Q: What does DFT (r2SCAN) give for ZnGaON (Pca21)?
A: The rate of change of the band gap with pressure is 24.2 meV/GPa, the theoretical slope of E_g versus the natural logarithm of volume is -4.12 eV, the theoretical slope of the minimum direct gap vs. ln(V/V_0) is -4.12 eV and the bulk modulus (K) is 170 GPa.

Task: estimate the DFT (r2SCAN) result for trigonal Ba3SrBi2O9 (P-3m1, #164).
Answer: atomic volume 16.6 A^3/atom

Task: estimate the r²SCAN+rVV10 result for tetragonal BaBi4O6Br2 (I4/mmm, #139).
Answer: N_5d(E_F) of Ba in states/(eV·Ba atom) 0.018, N_6s(E_F) of Bi in states/(eV·Bi atom) 0.002, N_6p(E_F) of Bi in states/(eV·Bi atom) 0.035, N_2p(E_F) of O in states/(eV·O atom) 0.18 and N_4p(E_F) of Br in states/(eV·Br atom) 0.003

Task: estimate the DFT (r2SCAN) result for Hf2ZrPd2Cu2As4 (Pm).
Answer: mean Bader atomic volume of hafnium 14.2 Å³, mean Bader atomic volume of zirconium 14.1 Å³, mean Bader atomic volume of palladium 18.5 Å³, mean Bader atomic volume of copper 13.1 Å³ and mean Bader atomic volume of arsenic 21.7 Å³

Q: What does r²SCAN+rVV10 give for monoclinic Ba3Sb2S7 (C2/c, #15)?
A: The elastic stiffness C44 is 15.0 GPa, the elastic stiffness C55 is 18.4 GPa, the elastic stiffness C66 is 14.0 GPa, the elastic stiffness C15 is 3.0 GPa, the elastic stiffness C25 is 0.4 GPa and the elastic stiffness C35 is 1.0 GPa.

Task: estimate the r²SCAN+rVV10 result for trigonal CdHfCl6 (P-31c, #163).
Answer: mean Bader atomic volume of cadmium 15.7 Å³, mean Bader atomic volume of hafnium 11.4 Å³ and mean Bader atomic volume of chlorine 30.5 Å³

Q: What does DFT (r2SCAN) give for tetragonal Y2ScMgC (P4/mmm, #123)?
A: The shortest Sc–C distance is 2.27 Å, the shortest Y–C distance is 2.52 Å and the shortest Y–Mg distance is 3.39 Å.

Q: What does r²SCAN shifted to the HSE06 gap give for orthorhombic La2Cu2O5 (Pbam, #55)?
A: The RI (long-wavelength limit) is 2.44, the ε_∞ is 5.93, the index of refraction at 589 nm is 2.62, the double refraction at long wavelengths is 0.374, the birefringence at 589 nm is 0.525 and the Abbe number V_d is 8.6.